V5Pd (space group P4/mmm, no. 123), -0.8% biaxial strain in the (001) plane; DFT-r2SCAN; volume: 13.5 Å³ per atom
ordered Sc0.625Ga0.375N (space group P2/m, no. 10); vdW-DF-cx (remark: doubtful: it includes the strain energy of another functional's geometry); formation energy: -1.59 eV per atom